{"compound": "nickel palladium iodide (NiPdI₄)", "space_group": "C2/m", "method": "HSE", "largest absolute integrated magnetization in any Ni atomic sphere [μB]": 1.55, "largest absolute integrated magnetization in any I atomic sphere [μB]": 0.10}
{"compound": "calcium copper fluoride (CaCuF₆)", "space_group": "R3̄m", "method": "HSE", "largest absolute integrated magnetization in any Cu atomic sphere [μB]": 0.68}
{"compound": "manganese scandium oxide (Mn₂ScO₆)", "space_group": "P3̄1m", "method": "HSE", "largest absolute integrated magnetization in any Mn atomic sphere [μB]": 2.70, "largest absolute integrated magnetization in any O atomic sphere [μB]": 0.38}
{"compound": "erbium vanadium oxide (ErVO₃)", "space_group": "Pnma", "method": "HSE", "remark": "4f moments left out", "largest absolute integrated magnetization in any V atomic sphere [μB]": 1.52, "expt.": "ordered moment 1.2 μB (distorted perovskite, for V, 4.2 K, neutron diffraction)"}
{"compound": "thallium vanadium chloride (TlV₂Cl₈)", "space_group": "C2/m", "method": "HSE", "largest absolute integrated magnetization in any V atomic sphere [μB]": 1.69}
{"compound": "sodium calcium bismuth oxide (Na₂Ca₃BiO₆)", "space_group": "C2/m", "method": "HSE", "largest absolute integrated magnetization in any O atomic sphere [μB]": 0.15, "largest absolute integrated magnetization in any Bi atomic sphere [μB]": 0.12}
{"compound": "Ra2PtScO6", "space_group": "Fm-3m", "method": "HSE", "largest absolute integrated magnetization in any Pt atomic sphere [μB]": 0.39}
{"compound": "rubidium protactinium tungsten oxide (Rb₂PaWO₆)", "space_group": "Fm3̄m", "method": "HSE", "largest absolute integrated magnetization in any W atomic sphere [μB]": 0.49, "largest absolute integrated magnetization in any Pa atomic sphere [μB]": 0.11}
{"compound": "Rb₃Pa₂O₅F₂", "space_group": "I4/mmm", "method": "HSE", "largest absolute integrated magnetization in any Pa atomic sphere [μB]": 0.42}
{"compound": "Rh₂AsO₆", "space_group": "Pnnm", "method": "HSE", "largest absolute integrated magnetization in any Rh atomic sphere [μB]": 0.46, "largest absolute integrated magnetization in any O atomic sphere [μB]": 0.11}
{"compound": "KNiCoF6", "space_group": "C2", "method": "HSE", "largest absolute integrated magnetization in any Co atomic sphere [μB]": 3.21, "largest absolute integrated magnetization in any Ni atomic sphere [μB]": 1.76, "largest absolute integrated magnetization in any F atomic sphere [μB]": 0.14}
{"compound": "lanthanum manganese oxide (La₄Mn₆O₁₉)", "space_group": "I23", "method": "HSE", "largest absolute integrated magnetization in any Mn atomic sphere [μB]": 2.80, "largest absolute integrated magnetization in any O atomic sphere [μB]": 0.42}
{"compound": "CsNiFe2Cl8", "space_group": "C2/m", "method": "HSE", "largest absolute integrated magnetization in any Fe atomic sphere [μB]": 4.05, "largest absolute integrated magnetization in any Ni atomic sphere [μB]": 1.66, "largest absolute integrated magnetization in any Cl atomic sphere [μB]": 0.18}
{"compound": "strontium bismuth oxide (Sr₄BiO₆)", "space_group": "R3̄c", "method": "HSE", "largest absolute integrated magnetization in any O atomic sphere [μB]": 0.13, "largest absolute integrated magnetization in any Bi atomic sphere [μB]": 0.12}
{"compound": "CaCr₃(BO₃)₄", "space_group": "R32", "method": "HSE", "largest absolute integrated magnetization in any Cr atomic sphere [μB]": 2.50}
{"compound": "barium yttrium platinum oxide (Ba₂YPtO₆)", "space_group": "Fm3̄m", "method": "HSE", "largest absolute integrated magnetization in any Pt atomic sphere [μB]": 0.44}